Calculated properties

When YTi₃N₅ (space group P6₃/mmc) is calculated with r2SCAN meta-GGA, the formation energy is -1.57 eV per atom. We ran DFT (PBEsol) on ScB (space group R-3m) and found that its formation energy is -0.66 eV per atom. When Ir₃O₅ (space group Pmn2₁) is calculated with r2SCAN meta-GGA, the formation energy is -0.71 eV per atom. When Sr₆TiRu₃VO₁₈ (space group R3) is calculated with r2SCAN meta-GGA, the formation energy is -2.50 eV per atom. We ran r2SCAN meta-GGA on AlSi₃N₅ (space group P6₃) and found that its formation energy is -1.21 eV per atom. When VMoS₄F (space group P1) is calculated with r2SCAN+rVV10, the formation energy is -1.29 eV per atom. We ran r2SCAN meta-GGA on ThZr5Ni2 (space group Amm2) and found that its formation energy is -0.19 eV per atom. We ran r2SCAN+U on FePO₄ (space group P-1) and found that its formation energy is -2.20 eV per atom. In experiments on FePO4 (phase not stated), the formation enthalpy is -299.6 kcal/mol (298 K). We ran r2SCAN meta-GGA on Ni4Pd4H (space group C2/m) and found that its formation energy is 0.03 eV per atom. When CrAs (space group P213) (no spin) is calculated with r2SCAN meta-GGA, the formation energy is 0.14 eV per atom. When PtAl₄Ge₅ (space group P-1) is calculated with r2SCAN meta-GGA, the formation energy is -0.30 eV per atom. When PtO (space group Pnma) is calculated with r2SCAN meta-GGA, the formation energy is -0.48 eV per atom. Experiment gives PtO (P42/mmc) a formation enthalpy of -71.6 kJ/mol (298 K). When MgMnN₂ (space group Pnma) is calculated with r2SCAN meta-GGA, the formation energy is -0.64 eV per atom. We ran r2SCAN+rVV10 on ZrMo2O7 (space group C2/c) and found that its formation energy is -2.57 eV per atom. We ran r2SCAN meta-GGA on Bi₂O₃ (space group P3) and found that its formation energy is -1.15 eV per atom. Experimentally, Bi2O3 (monoclinic, P21/c) has a formation enthalpy of -574 kJ/mol (298 K). We ran r2SCAN meta-GGA on akimotoite (MgSiO₃) and found that its formation energy is -2.96 eV per atom. Measurements on MgSiO3 (R-3) find a formation enthalpy of -1490 kJ/mol (ilmenite, 298 K). When ZnRu₂O₅ (space group P6₃/mmc) is calculated with r2SCAN meta-GGA, the formation energy is -1.02 eV per atom. When NbSeO4 (space group Pnma) is calculated with r2SCAN+rVV10, the formation energy is -1.99 eV per atom. When Co2BeB (space group P-6m2) is calculated with r2SCAN meta-GGA, the formation energy is -0.05 eV per atom. When Mg2As2O7 (space group Fd-3m) is calculated with r2SCAN meta-GGA, the formation energy is -1.92 eV per atom. When Fe₇Sb₁₀O₁₈Br₈ (space group P-1) is calculated with r2SCAN+U+rVV10, the formation energy is -1.36 eV per atom. When Sr₂SnWO₆ (space group P-3) is calculated with r2SCAN meta-GGA, the formation energy is -2.59 eV per atom. When Mn2Ge (space group P4/nmm) is calculated with r2SCAN meta-GGA, the formation energy is -0.18 eV per atom. When Ir5Bi (space group P4/nmm) is calculated with r2SCAN meta-GGA, the formation energy is 0.05 eV per atom. We ran r2SCAN+U on Mg₂Cd₅FeSn₄O₁₆ (space group C2) and found that its formation energy is -1.86 eV per atom. We ran r2SCAN+rVV10 on YScHfSe₅ (space group C2/m) and found that its formation energy is -1.83 eV per atom. We ran r2SCAN meta-GGA on GdCu2InCr8S16 (space group R3m) and found that its formation energy is -1.06 eV per atom. We ran r2SCAN+U+rVV10 on Co(SO₄)F (space group P-1) and found that its formation energy is -1.52 eV per atom. We ran r2SCAN+U on Cu₂MoO₅ (space group Cmce) and found that its formation energy is -1.33 eV per atom. We ran r2SCAN+rVV10 on LaSmSiO₅ (space group P2₁/c) and found that its formation energy is -3.66 eV per atom. When CaMn₂Ge₂H (space group P4/mmm) is calculated with r2SCAN meta-GGA, the formation energy is -0.44 eV per atom. When ZrN₂O₅ (space group P-1) is calculated with r2SCAN+rVV10, the formation energy is -1.53 eV per atom.